Simulation summary

According to the study of doping limits (r²SCAN, against HSE06's band edges), Si₃₄B₂C₃₅O [Pmm2] has a p-type dopability limit above the valence band edge of 1.51 eV, an upper limit of the Fermi level under n-type doping, measured down from the CBM of -0.29 eV and a lower of the n-type and p-type doping limits of -0.29 eV.

At the GGA-PBEsol level, ZrTc4Ge2 [P42/mnm] shows an average volume per atom of 15.5 Å3/atom.

According to r²SCAN, Li₂Y₁₄IrO₁₄I₇Br₁₂ [P1̄] has a net magnetic moment μ of 0.00 μB/atom.

According to r²SCAN, ordered Zr₀.₅Ti₀.₅C [R3̄m] has a formation enthalpy of -0.93 eV/atom.